Simulation summary

DFT (LDA) gives MnPd5Si in P4/mmm a density of states N(E) averaged over approximately E_F ± 0.2 eV of 0.354 states/eV per atom, a near-E_F spin polarization of 29.31 %, a largest atomic spin magnetic moment of 3.527 μB, a magnetocrystalline anisotropy energy (positive for an easy axis) of -0.040 meV/atom, an E_MCA/V (easy axis positive) of -0.451 MJ/m³ and a m_L (most magnetic element) of 0.024 μB.
DFT-PBEsol gives tetragonal Pd2CuSn in P4/mmm (at the lattice parameters of Pd2AgSn) a density of states N(E) averaged over approximately E_F ± 0.2 eV of 0.629 states/eV per atom.
DFT-PBEsol predicts that Ta5Nb4 in Fmmm (-0.75% uniaxial strain along [010]) has a volume per atom of 17.6 Å³/atom.
DFT-HSE06 gives tetragonal KCuSe in P4/nmm (remark: doubtful: it includes the strain energy of another functional's geometry) a formation enthalpy of -0.77 eV per atom.